First-principles data

LiOH (P4/nmm, tetragonal), substitutional Mn impurity at the Li site, under -1% of biaxial strain in the (001) plane, 1 in 8; SCAN; net spin moment of the cell: 4.031 μB; largest spin moment on one atom: 3.935 μB
SrLaGaO4 (I4mm, tetragonal), neutral Sr-on-La antisite defect, 35-atom cell; LDA (remark: doubtful); net spin moment of the cell: 0.004 μB; largest spin moment on one atom: 0.000 μB
SnTiS4 (P-3m1, trigonal), substitutional As impurity at the S site (next to 3 Ti), 6.25% As; r2SCAN+D3(BJ) (remark: doubtful: the moment doesn't fit the electron count, so bands are partly filled on this k-mesh); net spin moment of the cell: 0.555 μB; largest spin moment on one atom: 0.137 μB
Ta2O5 (C2/m, monoclinic), substitutional Sn impurity at the Ta site, 12.5% Sn; PBE; net spin moment of the cell: 1 μB; largest spin moment on one atom: 0.430 μB
ordered Ga0.5Al0.5P (P-4m2, tetragonal), neutral missing Ga atom, 32-atom cell; PBE+D3 (remark: doubtful: the moment doesn't fit the electron count, so bands are partly filled on this k-mesh); net spin moment of the cell: 1.889 μB; largest spin moment on one atom: 0.142 μB
KLaTi2O6 (P4/mmm, tetragonal), neutral missing O atom (site 2 of 3), 40-atom cell; LDA (remark: doubtful); net spin moment of the cell: 0.340 μB; largest spin moment on one atom: 0.036 μB
ordered In0.5Al0.5As0.5P0.5 (P3m1, trigonal), substitutional Si impurity at the As site, 1 in 9; PBE (remark: doubtful); net spin moment of the cell: 0.132 μB; largest spin moment on one atom: 0.010 μB
MgCuO3 (R-3, rhombohedral), neutral missing O atom, 40-atom cell; PBE; net spin moment of the cell: 6 μB; largest spin moment on one atom: 0.494 μB
BN (P-6m2, hexagonal), substitutional C impurity at the N site (site 1 of 2), 1 in 18; rev-vdW-DF2 (remark: doubtful); net spin moment of the cell: 1 μB
Al5InN6 (P2/m, monoclinic), neutral missing Al atom (site 3 of 3), 24-atom cell; LAK (remark: doubtful); net spin moment of the cell: 3 μB
Ga2AlN3 (P3m1), Sn substituting for Al (site 2 of 2), 25% Sn; r2SCAN (remark: doubtful: the moment doesn't fit the electron count, so bands are partly filled on this k-mesh); net spin moment of the cell: 0.781 μB; largest spin moment on one atom: 0.192 μB
wurtzite MgTe (P63mc), neutral Mg vacancy, 36-atom cell; AM05; net spin moment of the cell: 2 μB; largest spin moment on one atom: 0.363 μB